crystal; symmetry; system; theory; remark; result
rock-salt ZrN; Fm-3m; (110) surface, 14.5 Å film; r2SCAN; -; electronic density of states near the Fermi level (within about 0.2 eV) 0.367 states/eV per atom
CoGe; -; (100) film, about 11 Å thick; PBEsol; -; electronic density of states near the Fermi level (within about 0.2 eV) 0.717 states/eV per atom
Nb2AlC MAX phase; P63/mmc; (10-10) surface, 5.4 Å film; r2SCAN; doubtful; electronic density of states near the Fermi level (within about 0.2 eV) 0.480 states/eV per atom
orthorhombic CoNiCu; Imm2; (010) surface plane, 8.8 Å thin film; PBE; -; "electronic density of states near the Fermi level (within about 0.2 eV) 1.157 states/eV per atom; spin polarisation near the Fermi level -75.46 %; maximum spin magnetic moment on a single atom 1.833 Bohr magnetons"
TaSn2S3Se3; Cm; -; LDA; -; electronic density of states near the Fermi level (within about 0.2 eV) 0.225 states/eV per atom
marcasite iron ditelluride; -; (010) surface plane, 12.2 Å thin film; LDA; doubtful; electronic density of states near the Fermi level (within about 0.2 eV) 0.780 states/eV per atom
cubic Li2AgGe; Fm-3m; -; r2SCAN; -; "electronic density of states near the Fermi level (within about 0.2 eV) 0.282 states/eV per atom; ⟨vF⟩ 10.21 10⁵ m/s"
rhombohedral PbHfNP; R3m; -; PBEsol; -; "electronic density of states near the Fermi level (within about 0.2 eV) 0.300 states/eV per atom; ⟨vF⟩ 4.451 10⁵ m/s"
rock-salt scandium phosphide; Fm-3m; (110) surface plane, 7.4 Å thin film; LDA; -; electronic density of states near the Fermi level (within about 0.2 eV) 0.228 states/eV per atom
monoclinic Mo3Ag2; C2/m; (100) surface plane, 6.8 Å thin film; r2SCAN; -; electronic density of states near the Fermi level (within about 0.2 eV) 0.963 states/eV per atom
CsCl-type iron rhodium; -; (110) surface plane, 12.6 Å thin film; PBEsol; doubtful; electronic density of states near the Fermi level (within about 0.2 eV) 0.862 states/eV per atom
rhombohedral LaCo2Ge; R-3m; (11-20) surface plane, 6.1 Å thin film; PBE; -; electronic density of states near the Fermi level (within about 0.2 eV) 0.803 states/eV per atom